r²SCAN+rVV10 predicts that the reaction Ge2H6(g) → Ge2H5* + H* (dissociative adsorption) at neighbouring atoms of two dimers in one row (bare Si and bare Si) on otherwise hydrogen-terminated Si(001) 2x1 surface (lateral cell area of 2.36 nm²) (remark: the saddle may be that of another motion) has a ΔZPE‡ (transition state minus adsorbed state) of -0.03 eV and a ZPE correction to the apparent activation barrier, measured from the separated reactants of -0.02 eV.